Calculated properties

According to MACE-MPA-0 (machine-learned potential), N substituting for O (next to 1 Ru) in layered perovskite Sr2RuO4 in I4/mmm (1 in 20) has a ΔE_sub of 3.9 eV.

According to r²SCAN, Ge substituting for Hg in β-HgS in F-43m (1 in 16) has a ΔE_sub of 0.7 eV.

According to AM05, the Ge_Ga defect in chalcopyrite CuGaS2 (1 in 8) (remark: doubtful: it includes the strain energy of another functional's geometry) has a ΔE_sub of 1.8 eV.

According to r2SCAN+SOC, the Ge_In defect in LaInAl in #157 (1 in 9) (remark: doubtful: it includes the strain energy of another functional's geometry) has a ΔE_sub of 0.2 eV.